Computed values

DFT (r2SCAN) run on Ga₂Zn₂MgCa in P3̄m1, trigonal finished: bulk modulus = 59 GPa
DFT (r2SCAN) run on BiO₂ in I4₁/amd, tetragonal finished: bulk modulus = 115 GPa
DFT (r2SCAN) run on PtRh₅W₂ in Amm2, orthorhombic finished: bulk modulus = 311 GPa
r²SCAN+rVV10 run on TiNb2Te6 in C2/m finished: bulk modulus = 29 GPa
DFT (r2SCAN) run on Co₂Fe₅ in R3̄m, rhombohedral finished: bulk modulus = 196 GPa
r²SCAN+rVV10 run on C₁₄H₁₈O₁₀S₂ in P1̄, triclinic finished: bulk modulus = 14 GPa
DFT (r2SCAN) run on Sc3MgC in Pm-3m finished: bulk modulus = 88 GPa
r²SCAN+U run on Ru₂NiBa₃O₉ in P3̄m1, trigonal finished: bulk modulus = 152 GPa
DFT (r2SCAN) run on ZrNb5 in Cmmm finished: bulk modulus = 151 GPa
DFT (r2SCAN) run on Sc8IrPd2 in C2/m finished: bulk modulus = 88 GPa
DFT (r2SCAN) run on Ba₇H₁₂Br₂ in P6̄, hexagonal finished: bulk modulus = 32 GPa
DFT (r2SCAN) run on Yb₂SrO₄ in Pnma, orthorhombic finished: bulk modulus = 131 GPa
DFT (r2SCAN) run on GaPdLu in Pnma, orthorhombic finished: bulk modulus = 112 GPa
r²SCAN+rVV10 run on Ca₂BaS₃ in P3̄m1, trigonal finished: bulk modulus = 56 GPa
DFT (r2SCAN) run on AgMgSc₂ in P4/mmm, tetragonal finished: bulk modulus = 64 GPa
r²SCAN+U run on BiMnO₅P in P1̄, triclinic finished: bulk modulus = 68 GPa
r²SCAN+rVV10 run on C₂₀H₁₄F₄I₂N₂O₄ in P1̄, triclinic finished: bulk modulus = 12 GPa
DFT (r2SCAN) run on Au₈Pd in I4/mmm, tetragonal finished: bulk modulus = 159 GPa
DFT (r2SCAN) run on Sc2ZrRh in P4/mmm finished: bulk modulus = 96 GPa
r²SCAN+rVV10 run on C₂₂H₃₂NiO₄P₂S₄ in P1̄, triclinic finished: bulk modulus = 10 GPa
DFT (r2SCAN) run on Zn₄Cu₅Ca₂ in Fmmm, orthorhombic finished: bulk modulus = 79 GPa
DFT (r2SCAN) run on In₃MgSr in I4̄m2, tetragonal finished: bulk modulus = 42 GPa
r²SCAN+rVV10 run on C₁₂H₁₂Cl₄Cu₂N₆ in C2/c, monoclinic finished: bulk modulus = 15 GPa
DFT (r2SCAN) run on TaAlO₄ in P2₁/c, monoclinic finished: bulk modulus = 235 GPa
DFT (r2SCAN) run on Ni₁₂Y₂P₇ in P6̄, hexagonal finished: bulk modulus = 185 GPa
r²SCAN+rVV10 run on Sr2ZnBiSb in Cmc21 finished: bulk modulus = 35 GPa
DFT (r2SCAN) run on AuPt₃Ca₂Ge₄ in P4̄m2, tetragonal finished: bulk modulus = 113 GPa
r²SCAN+U run on VPrO₃ in P2₁/c, monoclinic finished: bulk modulus = 183 GPa
r²SCAN+rVV10 run on Li₂B₂O₈H₄ in P2₁/c, monoclinic finished: bulk modulus = 43 GPa
DFT (r2SCAN) run on Ni₂SrSi₂ in Cmcm, orthorhombic finished: bulk modulus = 70 GPa
DFT (r2SCAN) run on TaBaO₂N in P4/mmm, tetragonal finished: bulk modulus = 204 GPa
DFT (r2SCAN) run on BiCd₂O₆As in Cmc2₁, orthorhombic finished: bulk modulus = 69 GPa